{"compound": "antiperovskite Sc₃SnC", "method": "PBEsol+SOC", "calculated Eg [eV]": 0.00}